## bcc W Σ3 (111)[1-10] symmetric tilt GB with N at the boundary, interstitial, 5.75 solute atoms per nm²
r2SCAN results
shortest N-W distance: 2.10 Å
Bader charge of the N solute: -1.60 e
expansion normal to the boundary, relative to the clean one: 0.03 Å